With HSE06, we obtain for the P_La defect in a-La2O3 (avg. over sites) (remark: this method failed its lab check; a learned potential made the glass; the carrier often lies away from the defect) a transition level above valence band (+2/+1) of 3.82 eV, a transition level below conduction band (+2/+1) of 0.90 eV, a transition level above valence band (+1/0) of 2.36 eV, a transition level below conduction band (+1/0) of 2.35 eV, a transition level above valence band (0/-1) of 3.91 eV and a transition level below conduction band (0/-1) of 0.80 eV.

Calculations on the N_i defect in a-LaAlO3 (avg. over sites) with HSE06 (remark: this method failed its lab check; a learned potential made the glass) yield a transition level above valence band (+1/0) of 2.22 eV, a transition level below conduction band (+1/0) of 3.04 eV, a transition level above valence band (0/-1) of 2.69 eV, a transition level below conduction band (0/-1) of 2.58 eV, a transition level above valence band (-1/-2) of 3.44 eV and a transition level below conduction band (-1/-2) of 1.82 eV.

Calculations on the C_O defect in a-Si2N2O (avg. over sites) with r²SCAN (remark: the same calculation in HSE06 failed its lab check in oxides; a learned potential made the glass) yield a transition level above valence band (+2/+1) of -0.26 eV, a transition level above valence band (+1/0) of 0.58 eV, a transition level above valence band (0/-1) of 1.48 eV, a transition level above valence band (-1/-2) of 2.48 eV, a transition level above valence band (+2/0) of 0.16 eV and a transition level above valence band (+1/-1) of 1.03 eV.

With HSE06, we obtain for the Al_i defect in a-AlN (avg. over sites) (remark: this method failed its lab check in oxides; a learned potential made the glass) a transition level above valence band (+3/+2) of 2.19 eV, a transition level below conduction band (+3/+2) of 1.33 eV, a transition level above valence band (+2/+1) of 1.93 eV and a transition level below conduction band (+2/+1) of 1.59 eV.

With r²SCAN, we obtain for the Br_O defect in a-Ta2O5 (avg. over sites) (remark: the same calculation in HSE06 failed its lab check; a learned potential made the glass) a transition level above valence band (+1/0) of 3.45 eV, a transition level above valence band (0/-1) of 3.58 eV and a transition level above valence band (+1/-1) of 3.51 eV.

With HSE06, we obtain for Pb on Zr's site in amorphous ZrO2 (mean over sites) (remark: this method failed its lab check; a learned potential made the glass; the carrier often lies away from the defect) a transition level above valence band (+1/0) of 0.93 eV and a transition level below conduction band (+1/0) of 4.28 eV.

With HSE06, we obtain for the As_Hf defect in a-Al2HfO5 (avg. over sites) (remark: this method failed its lab check; a learned potential made the glass) a transition level above valence band (+1/0) of 3.02 eV, a transition level below conduction band (+1/0) of 2.71 eV, a transition level above valence band (0/-1) of 2.14 eV, a transition level below conduction band (0/-1) of 3.59 eV, a transition level above valence band (+1/-1) of 2.58 eV and a transition level below conduction band (+1/-1) of 3.15 eV.

With r²SCAN, we obtain for the Gd_Si defect in a-SiO2 (avg. over sites) (remark: the same calculation in HSE06 failed its lab check; a learned potential made the glass) a transition level above valence band (0/-1) of 1.32 eV.